{"formula": "TiCoPtAl", "sg": "Pmmm, orthorhombic", "xc": "EAM (force field)", "remark": "doubtful: it relaxed to a cell whose proportions differ from the given one's by over 8%", "volume [Å³ per atom]": 14.7}
{"formula": "ordered Cd₀.₅Hg₀.₅Te", "sg": "Pmc2₁, orthorhombic", "case": "ε_[100] = +3.6%, uniaxial", "xc": "Stillinger-Weber (force field)", "volume [Å³ per atom]": 34.3}
{"formula": "Ga₃AsSb₂", "sg": "Imm2, orthorhombic", "xc": "PET-MAD-S 1.6 (machine-learned potential)", "volume [Å³ per atom]": 26.7}
{"formula": "ordered MoS₀.₅Se₁.₅", "sg": "P3m1, trigonal", "xc": "PBE+D3(BJ)", "volume [Å³ per atom]": 19.1}